First-principles data

- amorphous SiO2 with 4.1 OH per nm², band of the Si-O stretch of OH bonded to Si (mixed with the motion of the slab's own bonds; Si-O stretch of O bonded to Mo and Si; the higher in wavenumber of 2 such; 4 modes per cell) at the reacting site after the step O-H* + O-MoOCl3* → (O)2MoOCl2* + HCl (earlier: MoOCl4 binds at O-H and loses Cl as HCl), 1.5 nm² cell: r²SCAN+rVV10 (remark: one small patch, and a learned potential made the glass; the product may have lower forms) average length of the stretching bonds 1.611 Å, longitudinal Cartesian force constant between the bonded atoms 29.5 eV/Å², assigned motion's contribution to the vibrational band 56 %